First-principles data

r²SCAN+rVV10 gives YIn2GeTe4 (P2/m) a plasma frequency of 2.20 eV, an rms electron group velocity at E$_{F}$ of 3.79 ×10⁵ m/s, a resistivity–mean free path product (ρλ) of 43.0 ×10⁻¹⁶ Ω m², an ω$_{p}$,min of 1.78 eV, a maximum plasma energy ħω_p of 2.51 eV and a ρλ along the most favorable axis of 36.0 ×10⁻¹⁶ Ω m².
DFT-r2SCAN gives tetragonal Mg$_{2}$CoGa$_{8}$ (P4/mmm) a plasma frequency of 6.23 eV, an rms electron group velocity at E$_{F}$ of 8.46 ×10⁵ m/s, a resistivity–mean free path product (ρλ) of 11.7 ×10⁻¹⁶ Ω m², an ω$_{p}$,min of 5.32 eV, a maximum plasma energy ħω_p of 6.64 eV and a ρλ along the most favorable axis of 10.8 ×10⁻¹⁶ Ω m².
DFT-r2SCAN predicts that monoclinic AgIn$_{6}$Sn$_{2}$ (C2/m) has a plasma frequency of 6.36 eV, an rms electron group velocity at E$_{F}$ of 10.0 ×10⁵ m/s, a resistivity–mean free path product (ρλ) of 13.0 ×10⁻¹⁶ Ω m², an ω$_{p}$,min of 5.23 eV, a maximum plasma energy ħω_p of 7.22 eV and a ρλ along the most favorable axis of 10.5 ×10⁻¹⁶ Ω m².
DFT-r2SCAN gives orthorhombic V$_{4}$Ru$_{3}$Ir (Pmmm) a plasma frequency of 5.44 eV, an rms electron group velocity at E$_{F}$ of 3.77 ×10⁵ m/s, a resistivity–mean free path product (ρλ) of 7.31 ×10⁻¹⁶ Ω m², an ω$_{p}$,min of 5.06 eV, a maximum plasma energy ħω_p of 5.72 eV and a ρλ along the most favorable axis of 6.65 ×10⁻¹⁶ Ω m².
DFT-r2SCAN gives In6GaSn2 (C2/m) a plasma frequency of 7.37 eV, an rms electron group velocity at E$_{F}$ of 11.6 ×10⁵ m/s, a resistivity–mean free path product (ρλ) of 11.0 ×10⁻¹⁶ Ω m², an ω$_{p}$,min of 7.04 eV, a maximum plasma energy ħω_p of 7.71 eV and a ρλ along the most favorable axis of 10.2 ×10⁻¹⁶ Ω m².
DFT-r2SCAN predicts that monoclinic SrRuSn$_{2}$ (P2$_{1}$/m) has a plasma frequency of 2.97 eV, an rms electron group velocity at E$_{F}$ of 4.20 ×10⁵ m/s, a resistivity–mean free path product (ρλ) of 24.6 ×10⁻¹⁶ Ω m², an ω$_{p}$,min of 2.55 eV, a maximum plasma energy ħω_p of 3.32 eV and a ρλ along the most favorable axis of 19.2 ×10⁻¹⁶ Ω m².
DFT-r2SCAN gives CaPt2Al3 (P6/mmm) a plasma frequency of 4.54 eV, an rms electron group velocity at E$_{F}$ of 5.79 ×10⁵ m/s, a resistivity–mean free path product (ρλ) of 15.6 ×10⁻¹⁶ Ω m², an ω$_{p}$,min of 3.51 eV, a maximum plasma energy ħω_p of 6.09 eV and a ρλ along the most favorable axis of 10.1 ×10⁻¹⁶ Ω m².
DFT-r2SCAN predicts that rhombohedral Ti$_{2}$Mo$_{5}$ (R$\bar{3}$m) has a plasma frequency of 5.23 eV, an rms electron group velocity at E$_{F}$ of 4.68 ×10⁵ m/s, a resistivity–mean free path product (ρλ) of 9.25 ×10⁻¹⁶ Ω m², an ω$_{p}$,min of 5.06 eV, a maximum plasma energy ħω_p of 5.57 eV and a ρλ along the most favorable axis of 8.29 ×10⁻¹⁶ Ω m².
DFT-r2SCAN gives tetragonal YRuPtGe$_{2}$ (I$\bar{4}$m2) a plasma frequency of 4.13 eV, an rms electron group velocity at E$_{F}$ of 5.33 ×10⁵ m/s, a resistivity–mean free path product (ρλ) of 17.5 ×10⁻¹⁶ Ω m², an ω$_{p}$,min of 3.47 eV, a maximum plasma energy ħω_p of 5.21 eV and a ρλ along the most favorable axis of 12.1 ×10⁻¹⁶ Ω m².
DFT-r2SCAN predicts that cubic CuGa$_{2}$ (Fm$\bar{3}$m) has a plasma frequency of 9.20 eV, an rms electron group velocity at E$_{F}$ of 13.3 ×10⁵ m/s and a resistivity–mean free path product (ρλ) of 7.86 ×10⁻¹⁶ Ω m².
DFT-r2SCAN predicts that Sr2Au4GaSn3 (P-4m2) has a plasma frequency of 5.21 eV, an rms electron group velocity at E$_{F}$ of 7.91 ×10⁵ m/s, a resistivity–mean free path product (ρλ) of 15.0 ×10⁻¹⁶ Ω m², an ω$_{p}$,min of 4.48 eV, a maximum plasma energy ħω_p of 5.54 eV and a ρλ along the most favorable axis of 13.1 ×10⁻¹⁶ Ω m².
DFT-r2SCAN gives hexagonal CaCuGe (P$\bar{6}$m2) a plasma frequency of 5.22 eV, an rms electron group velocity at E$_{F}$ of 7.87 ×10⁵ m/s, a resistivity–mean free path product (ρλ) of 14.9 ×10⁻¹⁶ Ω m², an ω$_{p}$,min of 4.42 eV, a maximum plasma energy ħω_p of 6.53 eV and a ρλ along the most favorable axis of 10.2 ×10⁻¹⁶ Ω m².
DFT-r2SCAN predicts that Sc3CSb (Cmmm) has a plasma frequency of 2.69 eV, an rms electron group velocity at E$_{F}$ of 3.21 ×10⁵ m/s, a resistivity–mean free path product (ρλ) of 23.0 ×10⁻¹⁶ Ω m², an ω$_{p}$,min of 2.25 eV, a maximum plasma energy ħω_p of 3.14 eV and a ρλ along the most favorable axis of 17.6 ×10⁻¹⁶ Ω m².
DFT-r2SCAN gives tetragonal Sr$_{5}$Pt$_{2}$Au (I4/mcm) a plasma frequency of 2.33 eV, an rms electron group velocity at E$_{F}$ of 3.26 ×10⁵ m/s, a resistivity–mean free path product (ρλ) of 31.9 ×10⁻¹⁶ Ω m², an ω$_{p}$,min of 2.20 eV, a maximum plasma energy ħω_p of 2.56 eV and a ρλ along the most favorable axis of 26.1 ×10⁻¹⁶ Ω m².
DFT-r2SCAN predicts that Ca2MgAg3Ga4 (P-4m2) has a plasma frequency of 6.15 eV, an rms electron group velocity at E$_{F}$ of 8.20 ×10⁵ m/s, a resistivity–mean free path product (ρλ) of 11.0 ×10⁻¹⁶ Ω m², an ω$_{p}$,min of 5.31 eV, a maximum plasma energy ħω_p of 6.53 eV and a ρλ along the most favorable axis of 9.55 ×10⁻¹⁶ Ω m².
DFT-r2SCAN gives rhombohedral Ir$_{2}$AuSn$_{4}$ (R$\bar{3}$m) a plasma frequency of 5.58 eV, an rms electron group velocity at E$_{F}$ of 8.37 ×10⁵ m/s, a resistivity–mean free path product (ρλ) of 13.5 ×10⁻¹⁶ Ω m², an ω$_{p}$,min of 3.81 eV, a maximum plasma energy ħω_p of 6.28 eV and a ρλ along the most favorable axis of 10.8 ×10⁻¹⁶ Ω m².
DFT-r2SCAN predicts that hexagonal Hf$_{6}$IrGa$_{2}$ (P$\bar{6}$2m) has a plasma frequency of 3.79 eV, an rms electron group velocity at E$_{F}$ of 3.31 ×10⁵ m/s, a resistivity–mean free path product (ρλ) of 12.7 ×10⁻¹⁶ Ω m², an ω$_{p}$,min of 2.32 eV, a maximum plasma energy ħω_p of 5.69 eV and a ρλ along the most favorable axis of 6.54 ×10⁻¹⁶ Ω m².
DFT-r2SCAN gives tetragonal PdPtCu$_{6}$ (P4/mmm) a plasma frequency of 6.78 eV, an rms electron group velocity at E$_{F}$ of 7.48 ×10⁵ m/s, a resistivity–mean free path product (ρλ) of 9.02 ×10⁻¹⁶ Ω m², an ω$_{p}$,min of 6.77 eV, a maximum plasma energy ħω_p of 6.79 eV and a ρλ along the most favorable axis of 8.65 ×10⁻¹⁶ Ω m².
DFT-r2SCAN predicts that monoclinic NiAuZn$_{4}$ (C2/m) has a plasma frequency of 7.36 eV, an rms electron group velocity at E$_{F}$ of 9.40 ×10⁵ m/s, a resistivity–mean free path product (ρλ) of 8.83 ×10⁻¹⁶ Ω m², an ω$_{p}$,min of 6.90 eV, a maximum plasma energy ħω_p of 7.59 eV and a ρλ along the most favorable axis of 8.25 ×10⁻¹⁶ Ω m².
DFT-r2SCAN gives Pd3AgB (Pm-3m) a plasma frequency of 2.97 eV, an rms electron group velocity at E$_{F}$ of 7.73 ×10⁵ m/s and a resistivity–mean free path product (ρλ) of 43.5 ×10⁻¹⁶ Ω m².
DFT-r2SCAN gives monoclinic Mn$_{6}$Ge$_{5}$ (C2/m) a plasma frequency of 2.23 eV, an rms electron group velocity at E$_{F}$ of 2.50 ×10⁵ m/s, a resistivity–mean free path product (ρλ) of 26.8 ×10⁻¹⁶ Ω m², an ω$_{p}$,min of 1.84 eV, a maximum plasma energy ħω_p of 2.44 eV and a ρλ along the most favorable axis of 22.8 ×10⁻¹⁶ Ω m².
r²SCAN+rVV10 predicts that rhombohedral Ca$_{2}$NiSi (R3m) has a plasma frequency of 3.73 eV, an rms electron group velocity at E$_{F}$ of 4.79 ×10⁵ m/s, a resistivity–mean free path product (ρλ) of 19.2 ×10⁻¹⁶ Ω m², an ω$_{p}$,min of 2.22 eV, a maximum plasma energy ħω_p of 4.29 eV and a ρλ along the most favorable axis of 15.4 ×10⁻¹⁶ Ω m².
r²SCAN+rVV10 gives monoclinic Sr$_{2}$Pt$_{2}$Bi$_{3}$ (C2/m) a plasma frequency of 3.69 eV, an rms electron group velocity at E$_{F}$ of 5.04 ×10⁵ m/s, a resistivity–mean free path product (ρλ) of 19.8 ×10⁻¹⁶ Ω m², an ω$_{p}$,min of 2.84 eV, a maximum plasma energy ħω_p of 4.20 eV and a ρλ along the most favorable axis of 17.0 ×10⁻¹⁶ Ω m².
DFT-r2SCAN gives hexagonal Ca$_{2}$Au$_{3}$Ga$_{6}$ (P$\bar{6}$2m) a plasma frequency of 4.07 eV, an rms electron group velocity at E$_{F}$ of 6.30 ×10⁵ m/s, a resistivity–mean free path product (ρλ) of 20.1 ×10⁻¹⁶ Ω m², an ω$_{p}$,min of 3.47 eV, a maximum plasma energy ħω_p of 5.07 eV and a ρλ along the most favorable axis of 12.3 ×10⁻¹⁶ Ω m².
DFT-r2SCAN gives rhombohedral Ni$_{3}$Zn$_{2}$Al$_{2}$ (R$\bar{3}$m) a plasma frequency of 5.79 eV, an rms electron group velocity at E$_{F}$ of 7.58 ×10⁵ m/s, a resistivity–mean free path product (ρλ) of 11.4 ×10⁻¹⁶ Ω m², an ω$_{p}$,min of 5.19 eV, a maximum plasma energy ħω_p of 6.07 eV and a ρλ along the most favorable axis of 10.2 ×10⁻¹⁶ Ω m².
DFT-r2SCAN gives tetragonal Ba$_{2}$RhAgGa (P4/nmm) a plasma frequency of 2.30 eV, an rms electron group velocity at E$_{F}$ of 3.60 ×10⁵ m/s, a resistivity–mean free path product (ρλ) of 35.4 ×10⁻¹⁶ Ω m², an ω$_{p}$,min of 1.60 eV, a maximum plasma energy ħω_p of 2.58 eV and a ρλ along the most favorable axis of 28.8 ×10⁻¹⁶ Ω m².
DFT-r2SCAN gives hexagonal ThNiIn (P$\bar{6}$2m) a plasma frequency of 2.85 eV, an rms electron group velocity at E$_{F}$ of 3.56 ×10⁵ m/s, a resistivity–mean free path product (ρλ) of 23.3 ×10⁻¹⁶ Ω m², an ω$_{p}$,min of 2.43 eV, a maximum plasma energy ħω_p of 3.54 eV and a ρλ along the most favorable axis of 14.7 ×10⁻¹⁶ Ω m².
DFT-r2SCAN predicts that hexagonal YNb$_{4}$S$_{8}$ (P6$_{3}$/mmc) has a plasma frequency of 1.62 eV, an rms electron group velocity at E$_{F}$ of 2.55 ×10⁵ m/s, a resistivity–mean free path product (ρλ) of 51.4 ×10⁻¹⁶ Ω m², an ω$_{p}$,min of 0.96 eV, a maximum plasma energy ħω_p of 1.86 eV and a ρλ along the most favorable axis of 38.5 ×10⁻¹⁶ Ω m².
DFT-r2SCAN gives orthorhombic Au$_{3}$Zn$_{2}$Al (Cmmm) a plasma frequency of 8.28 eV, an rms electron group velocity at E$_{F}$ of 13.9 ×10⁵ m/s, a resistivity–mean free path product (ρλ) of 10.4 ×10⁻¹⁶ Ω m², an ω$_{p}$,min of 7.98 eV, a maximum plasma energy ħω_p of 8.67 eV and a ρλ along the most favorable axis of 9.54 ×10⁻¹⁶ Ω m².
DFT-r2SCAN predicts that tetragonal Ti$_{2}$MoCo (P4/mmm) has a plasma frequency of 4.34 eV, an rms electron group velocity at E$_{F}$ of 3.67 ×10⁵ m/s, a resistivity–mean free path product (ρλ) of 10.4 ×10⁻¹⁶ Ω m², an ω$_{p}$,min of 2.71 eV, a maximum plasma energy ħω_p of 4.95 eV and a ρλ along the most favorable axis of 7.83 ×10⁻¹⁶ Ω m².
DFT-r2SCAN gives orthorhombic ZrPt$_{5}$Au$_{2}$ (Fmmm) a plasma frequency of 3.24 eV, an rms electron group velocity at E$_{F}$ of 4.05 ×10⁵ m/s, a resistivity–mean free path product (ρλ) of 20.7 ×10⁻¹⁶ Ω m², an ω$_{p}$,min of 2.62 eV, a maximum plasma energy ħω_p of 3.65 eV and a ρλ along the most favorable axis of 17.8 ×10⁻¹⁶ Ω m².
DFT-r2SCAN predicts that rhombohedral ScZr$_{3}$Fe$_{8}$ (R3m) has a plasma frequency of 3.34 eV, an rms electron group velocity at E$_{F}$ of 3.47 ×10⁵ m/s, a resistivity–mean free path product (ρλ) of 16.1 ×10⁻¹⁶ Ω m², an ω$_{p}$,min of 3.20 eV, a maximum plasma energy ħω_p of 3.41 eV and a ρλ along the most favorable axis of 15.5 ×10⁻¹⁶ Ω m².